DFT results

## (010)-oriented Zr₂Ti₃RuN₆ surface (C2/m), thickness t = 13.8 Å
vdW-DF-C09 results
remark: doubtful: it includes the strain energy of another functional's geometry
surface energy σ: 2.9 J/m²

## Ti2NbCo (Cmmm)
PET-OMat-S (machine-learned potential) results
incompressibility: 147 GPa

## Pt₂PdAl (P4/mbm), Zn-for-Al substitution, 1 out of 8
MS-PBEl results
remark: doubtful: it includes the strain energy of another functional's geometry
substitution energy E_sub: 1.5 eV

## Ga3BNAs3 (Cm), (010) surface, 9.1 Å film
r2SCAN+rVV10 results
calculated E_g^dir: 0.942 eV

## Cs2OsCl5Br (I4mm), I substituting for Br, 1 in 4
DFT-r2SCAN results
substitution energy E_sub: 0.5 eV

## Ta₂NbSb (P4₂/mmc), neutral Sb monovacancy, 32-site supercell, all Δμ = 0 relative to the elemental phases
vdW-DF3-opt2 results
remark: doubtful: it includes the strain energy of another functional's geometry
ΔE_f: 4.9 eV

## (110)-oriented Y₅Bi₄S surface (I4/m), thickness t = 13.6 Å
DFT (LDA) results
work function: 4.2 eV

## Sr2IrAuIn4 (Amm2), (010) surface, 9.0 Å film
DFT-r2SCAN results
density of states within about 0.2 eV of the Fermi energy: 0.535 states/eV per atom

## Ba₃AlO (Pm-3m)
PBEsol+D3 results
density of states within about 0.4 eV of the Fermi energy: 0.810 states/eV per atom

## Y₂Zn₂In (P4/mbm), Sc-for-Y substitution, 1 out of 12
HSE03 results
density of states within about 0.4 eV of the Fermi energy: 0.597 states/eV per atom

## CoPtNiAl₃ (P4/mmm), Ag-for-Pt substitution, 1 out of 8
r2SCAN+rVV10 results
substitution energy E_sub: 1.9 eV

## HfO₂ (P4₂/nmc), Bi-for-Hf substitution, 1 out of 16
DFT-r2SCAN results
total spin magnetic moment of the cell: 1 μ_B
largest atomic spin magnetic moment: 0.155 μ_B

## (110)-oriented Ta₅Nb₄Pd surface (P4/mmm), thickness t = 9.3 Å
DFT-PBEsol results
density of states within about 0.2 eV of the Fermi energy: 1.091 states/eV per atom

## Ni2AsSe2 (P63/mmc), sheet, 2 layers
rev-vdW-DF2 results
density of states within about 0.2 eV of the Fermi energy: 0.576 states/eV per atom

## ordered Sr₀.₅Ca₂.₅Sn₅ (Amm2)
DFT-r2SCAN results
speed of sound (shear waves, polycrystal): 1.937 km/s
Debye temperature Θ_D from the average sound velocity: 209.2 K

## Fe₂Co₃Pt₄ (C2/m)
DFT-PBEsol results
cell parameter a: 8.263 Å
lattice constant b: 3.749 Å
cell length c: 7.863 Å
ρ_calc: 15.29 g/cm^3
average nearest-neighbor distance: 2.570 Å
angle between the a and c axes of the conventional cell: 107.5 degrees

## SrCu (R-3m)
DFT-r2SCAN results
E_f: -0.1 eV per atom

## (001)-oriented Pt₂Pd₂Sn surface (C2/m), thickness t = 13.3 Å
DFT-HSE06 results
density of states within about 0.2 eV of the Fermi energy: 0.458 states/eV per atom

## AgCu2SbTe4 (I-42m), As substituting for Te, 1 in 20
DFT-r2SCAN results
density of states within about 0.4 eV of the Fermi energy: 0.327 states/eV per atom

## NbRu₂Li (Fm-3m)
DFT-r2SCAN results
density of states within about 0.4 eV of the Fermi energy: 0.740 states/eV per atom

## Ca₃Bi₂Sb (P-31m), neutral Bi monovacancy, 36-site supercell, all Δμ = 0 relative to the elemental phases
DFT-r2SCAN results
remark: doubtful
ΔE_f: 0.8 eV

## ordered In₀.₈₇₅Al₀.₁₂₅P₀.₁₂₅Sb₀.₈₇₅ (Pm), Hg-for-In substitution (site 6 of 7), 7.14% Hg-doped
DFT-r2SCAN results
density of states within about 0.4 eV of the Fermi energy: 0.372 states/eV per atom

## CaAg4P2 (P42/mnm), neutral Ag-on-Ca antisite, 28-atom cell
DFT-PBEsol results
density of states within about 0.4 eV of the Fermi energy: 0.215 states/eV per atom

## Ba₂SnTiO₆ (Fm-3m), Ga-for-Ti substitution, 1 out of 4
DFT-HSE06 results
remark: doubtful: it includes the strain energy of another functional's geometry
substitution energy E_sub: 7.2 eV